r2SCAN+rVV10 + transition-state theory with a kT/h prefactor gives a Si dangling bond (backed by three Si, a centre of the Pb family) near the interface of interface model 2 of SiO2 on Si(001) (1.2 Å into the Si from interface 2, total charge 0, reaction: Si-H + HF → Si-F + H2) (remark: one path at one site in one model; not checked against measurements) a log10 of the zero-point-corrected forward rate per second (at 125 °C) of -5.5 and a log10 of the zero-point-corrected forward rate per second (at 400 °C) of 2.2. r2SCAN + transition-state theory with a kT/h prefactor gives a Si dangling bond backed by three Si atoms near the interface of SiO2 on Si0.75Ge0.25(001) under strain to Si (0.8 Å into the Si0.75Ge0.25 from interface 2, total charge 0, reaction: Si-H → bare Si + H in a nearby bond) (remark: one path at one site in one model; the same calculation in HSE06 missed its lab check) a log10 of the zero-point-corrected forward rate per second (at 125 °C) of -15.8 and a log10 of the zero-point-corrected forward rate per second (at 400 °C) of -3.9. HSE06 + transition-state theory with a kT/h prefactor predicts that a regular Si-O bond near the interface of SiO2 on the polar faces of GaN (1.3 Å into the amorphous SiO2 from interface 1, the Ga face, (0001), of GaN against SiO2, total charge 0, reaction: Si-O + H2O → Si-OH + H-O) (remark: one path at one site in one model; an end point may not be fully relaxed; more than one step, with one saddle converged; not checked against measurements) has a log10 of the zero-point-corrected forward rate per second (at 125 °C) of -14.7 and a log10 of the zero-point-corrected forward rate per second (at 400 °C) of -3.2. HSE06 + transition-state theory with a kT/h prefactor predicts that normal O site near the interface of an amorphous SiO2 film on amorphous InGaZnO4 (2.2 Å into the amorphous InGaZnO4 from interface 1, total charge +1, reaction: O-H → H on another O, sought towards the channel's middle) (remark: one path at one site in one model; not checked against measurements) has a log10 of the zero-point-corrected forward rate per second (at 125 °C) of 8.2 and a log10 of the zero-point-corrected forward rate per second (at 400 °C) of 10.4. HISS + transition-state theory with a kT/h prefactor predicts that a regular O atom near the interface of amorphous HfO2 on amorphous InGaZn4O7 (3.1 Å into the amorphous HfO2 from interface 2, total charge +1, reaction: O-H → H on another O, sought towards the channel's middle) (remark: one path at one site in one model; not checked against measurements) has a log10 of the zero-point-corrected forward rate per second (at 125 °C) of 8.1 and a log10 of the zero-point-corrected forward rate per second (at 400 °C) of 10.3. RPBE + transition-state theory with a kT/h prefactor gives a threefold-coordinated Si with two C and one N neighbours and an unpaired dangling bond, near the nitrided SiO2/4H-SiC(11-20) interface (0.6 Å into the 4H-SiC from interface 1, total charge 0, reaction: Si-H + NH3 → Si-NH2 + H2) (remark: one path at one site in one model; not checked against measurements) a log10 of the zero-point-corrected forward rate per second (at 125 °C) of -26.1, a log10 of the zero-point-corrected forward rate per second (at 400 °C) of -9.9, a log10 of the zero-point-corrected reverse rate per second (at 125 °C) of -37.6 and a log10 of the zero-point-corrected reverse rate per second (at 400 °C) of -16.7. HSE06 + transition-state theory with a kT/h prefactor predicts that an O vacancy near the interface of Al2O3 on GaN(0001) (1.1 Å into the amorphous Al2O3 from interface 1, the Ga face, (0001), of GaN against Al2O3, total charge +1, reaction: H in the O vacancy → the vacancy + H on a nearby anion) (remark: one path at one site in one model; not checked against measurements) has a log10 of the zero-point-corrected forward rate per second (at 125 °C) of -10.5, a log10 of the zero-point-corrected forward rate per second (at 400 °C) of -0.7, a log10 of the zero-point-corrected reverse rate per second (at 125 °C) of 6.6 and a log10 of the zero-point-corrected reverse rate per second (at 400 °C) of 9.4. HISS + transition-state theory with a kT/h prefactor gives GeO2/Ge(001) interface with a nearby oxygen vacancy (0.6 Å into the amorphous GeO2 from interface 1, total charge 0, reaction: Ge-Ge + H2 → Ge-H + H-Ge) (remark: one path at one site in one model; the bonds that change differ from those named; may include a change elsewhere in the stack; not checked against measurements) a log10 of the zero-point-corrected forward rate per second (at 125 °C) of -3.1, a log10 of the zero-point-corrected forward rate per second (at 400 °C) of 3.7, a log10 of the zero-point-corrected reverse rate per second (at 125 °C) of -14.3 and a log10 of the zero-point-corrected reverse rate per second (at 400 °C) of -3.0. HSE06 + transition-state theory with a kT/h prefactor gives an O vacancy near the interface of amorphous Al2O3 on amorphous InGaZn4O7 (2.2 Å into the amorphous InGaZn4O7 from interface 1, total charge +2, reaction: H in the O vacancy + H on a nearby anion → the vacancy + H2) (remark: one path at one site in one model; the reactants have a lower arrangement; not checked against measurements) a log10 of the zero-point-corrected forward rate per second (at 125 °C) of -3.2 and a log10 of the zero-point-corrected forward rate per second (at 400 °C) of 3.6. LC-ωPBE + transition-state theory with a kT/h prefactor gives trivalent Si center back-bonded to two N atoms and one O atom near the Si(001)/Si2N2O interface (3.5 Å into the amorphous Si2N2O from interface 1, total charge 0, reaction: Si• + H2O → Si-OH + H) (remark: one path at one site in one model; the released atom ends up bonded, not free; not checked against measurements) a log10 of the zero-point-corrected forward rate per second (at 125 °C) of 0.0, a log10 of the zero-point-corrected forward rate per second (at 400 °C) of 5.5, a log10 of the zero-point-corrected reverse rate per second (at 125 °C) of -2.5 and a log10 of the zero-point-corrected reverse rate per second (at 400 °C) of 4.0. HISS + transition-state theory with a kT/h prefactor gives a near-interface Si dangling bond with three N back-bonds at Si3N4 on both polar faces of GaN (1.0 Å into the amorphous Si3N4 from interface 2, the N face, (000-1), of GaN against Si3N4, total charge 0, reaction: Si• + H2 → Si-H + H) (remark: one path at one site in one model; not checked against measurements) a log10 of the zero-point-corrected forward rate per second (at 125 °C) of 7.6 and a log10 of the zero-point-corrected forward rate per second (at 400 °C) of 10.0. RPBE + transition-state theory with a kT/h prefactor predicts that near-interface regular Zn–O bond, a-HfO2 on a-InGaZnO4 (0.4 Å into the amorphous HfO2 from interface 1, total charge 0, reaction: Zn-O + H2 → Zn-H + H-O) (remark: one path at one site in one model; the reactants have a lower arrangement; not checked against measurements) has a log10 of the zero-point-corrected forward rate per second (at 125 °C) of 6.2 and a log10 of the zero-point-corrected forward rate per second (at 400 °C) of 9.1. r2SCAN + transition-state theory with a kT/h prefactor gives an O vacancy near the interface of amorphous Al2O3 on amorphous InGaZnO4 (2.5 Å into the amorphous InGaZnO4 from interface 2, total charge +2, reaction: H in the O vacancy + H on a nearby anion → the vacancy + H2) (remark: one path at one site in one model; an end point may not be fully relaxed; the reactants have a lower arrangement; not checked against measurements) a log10 of the zero-point-corrected forward rate per second (at 125 °C) of 1.9 and a log10 of the zero-point-corrected forward rate per second (at 400 °C) of 6.6. HSE06 + transition-state theory with a kT/h prefactor predicts that an O vacancy in the near-interface region of crystalline monoclinic HfO2(001) on amorphous SiO2 (6.0 Å into the amorphous SiO2 from interface 1, total charge +1, reaction: Si-H-Si → Si-Si + H on a nearby anion) (remark: one path at one site in one model; not checked against measurements) has a log10 of the zero-point-corrected forward rate per second (at 125 °C) of -11.3, a log10 of the zero-point-corrected forward rate per second (at 400 °C) of -1.2, a log10 of the zero-point-corrected reverse rate per second (at 125 °C) of -3.3 and a log10 of the zero-point-corrected reverse rate per second (at 400 °C) of 3.6. HISS + transition-state theory with a kT/h prefactor gives a Si dangling bond back-bonded to three C atoms near the Al2O3/4H-SiC(0001) interface (0.8 Å into the 4H-SiC from interface 1, the Si face, (0001), of 4H-SiC against Al2O3, total charge +1, reaction: Si-H + H on an anion → bare Si + H2) (remark: one path at one site in one model; the same calculation in HSE06 missed its lab check) a log10 of the zero-point-corrected forward rate per second (at 125 °C) of -8.1 and a log10 of the zero-point-corrected forward rate per second (at 400 °C) of 0.7. r2SCAN + transition-state theory with a kT/h prefactor predicts that a threefold-coordinated Si atom bonded to two Ge and one O close to the interface between a HfO2/SiO2 bilayer and Si0.75Ge0.25(001) epitaxially strained to Si (0.4 Å into the Si0.75Ge0.25 from interface 4, the lower (001) face of Si0.75Ge0.25 against SiO2, total charge +1, reaction: Si-H + H on an anion → bare Si + H2) (remark: one path at one site in one model; the reactants have a lower arrangement; the same calculation in HSE06 missed its lab check) has a log10 of the zero-point-corrected forward rate per second (at 125 °C) of 6.1 and a log10 of the zero-point-corrected forward rate per second (at 400 °C) of 9.1. HISS + transition-state theory with a kT/h prefactor predicts that a Si dangling-bond defect with one Si–O and two Si–Si back bonds near the interface of the HfO2/nitrided SiO2 bilayer on (001)-oriented Si (0.4 Å into the Si from interface 4, the lower (001) face of Si against SiO2, total charge 0, reaction: Si• + H2 → Si-H + H) (remark: one path at one site in one model; the released atom ends up bonded, not free; more than one step, with one saddle converged; the same calculation in HSE06 missed its lab check) has a log10 of the zero-point-corrected forward rate per second (at 125 °C) of 2.0 and a log10 of the zero-point-corrected forward rate per second (at 400 °C) of 6.7. r2SCAN + transition-state theory with a kT/h prefactor gives a regular Hf-O bond near the interface of amorphous HfO2 on amorphous InGa3Zn2O8 (3.0 Å into the amorphous HfO2 from interface 1, total charge 0, reaction: among the atoms of Hf-O + HF, a step that breaks O-Hf, O-H, O-Hf, O-Hf, Hf-O, Hf-O and Hf-F and forms Zn-O, O-Hf, O-Hf, O-Hf, O-Hf, O-Hf, O-H, Hf-F, Hf-O, Hf-F and Hf-O) (remark: one path at one site in one model; a more direct path may be much lower; may include a change elsewhere in the stack; more than one step, with one saddle converged; not checked against measurements) a log10 of the zero-point-corrected forward rate per second (at 125 °C) of -0.2, a log10 of the zero-point-corrected forward rate per second (at 400 °C) of 5.4, a log10 of the zero-point-corrected reverse rate per second (at 125 °C) of 0.4 and a log10 of the zero-point-corrected reverse rate per second (at 400 °C) of 5.7. HISS + transition-state theory with a kT/h prefactor gives normal O site near the interface of an amorphous Al2O3 film on amorphous In3GaZn2O8 (2.0 Å into the amorphous Al2O3 from interface 1, total charge +1, reaction: O-H → H on another O, sought towards the channel's middle) (remark: one path at one site in one model; not checked against measurements) a log10 of the zero-point-corrected forward rate per second (at 125 °C) of -10.4, a log10 of the zero-point-corrected forward rate per second (at 400 °C) of -0.7, a log10 of the zero-point-corrected reverse rate per second (at 125 °C) of 0.1 and a log10 of the zero-point-corrected reverse rate per second (at 400 °C) of 5.6. r2SCAN + transition-state theory with a kT/h prefactor gives an O vacancy near the interface of amorphous HfO2 on amorphous In3GaZn2O8 (5.1 Å into the amorphous HfO2 from interface 1, total charge +1, reaction: H in the O vacancy → the vacancy + H on a nearby anion) (remark: one path at one site in one model; may include a change elsewhere in the stack; a lower spin state wasn't relaxed; not checked against measurements) a log10 of the zero-point-corrected forward rate per second (at 125 °C) of -19.7 and a log10 of the zero-point-corrected forward rate per second (at 400 °C) of -6.2. HISS + transition-state theory with a kT/h prefactor gives V_O defect in the interface region of a-HfO2 on a-In2O3 (0.6 Å into the amorphous In2O3 from interface 1, total charge +2, reaction: H in the O vacancy + H on a nearby anion → the vacancy + H2) (remark: one path at one site in one model; the reactants have a lower arrangement; not checked against measurements) a log10 of the zero-point-corrected forward rate per second (at 125 °C) of 3.2 and a log10 of the zero-point-corrected forward rate per second (at 400 °C) of 7.4. HSE06 + transition-state theory with a kT/h prefactor predicts that an O vacancy near the interface of amorphous Al2O3 on amorphous InGa3Zn2O8 (1.2 Å into the amorphous Al2O3 from interface 1, total charge +1, reaction: H in the O vacancy → the vacancy + H on a nearby anion) (remark: one path at one site in one model; not checked against measurements) has a log10 of the zero-point-corrected forward rate per second (at 125 °C) of -3.1, a log10 of the zero-point-corrected forward rate per second (at 400 °C) of 3.7, a log10 of the zero-point-corrected reverse rate per second (at 125 °C) of 0.4 and a log10 of the zero-point-corrected reverse rate per second (at 400 °C) of 5.8. HSE06 + transition-state theory with a kT/h prefactor gives a Ge_2Si≡Ge• centre near the interface of SiO2 on relaxed Si0.25Ge0.75(001) (0.5 Å into the Si0.25Ge0.75 from interface 2, total charge 0, reaction: Ge• + H2O → Ge-OH + H) (remark: one path at one site in one model; the released atom ends up bonded, not free; not checked against measurements) a log10 of the zero-point-corrected forward rate per second (at 125 °C) of -3.5, a log10 of the zero-point-corrected forward rate per second (at 400 °C) of 3.4, a log10 of the zero-point-corrected reverse rate per second (at 125 °C) of 4.0 and a log10 of the zero-point-corrected reverse rate per second (at 400 °C) of 7.9. HISS + transition-state theory with a kT/h prefactor gives a Si₂Ge≡Si• centre near the interface of SiO2 on Si0.5Ge0.5(001) pseudomorphically strained to Si (0.8 Å into the Si0.5Ge0.5 from interface 2, total charge 0, reaction: Si• + H2 → Si-H + H) (remark: one path at one site in one model; the released atom ends up bonded, not free; the same calculation in HSE06 missed its lab check) a log10 of the zero-point-corrected forward rate per second (at 125 °C) of -0.1 and a log10 of the zero-point-corrected forward rate per second (at 400 °C) of 5.5.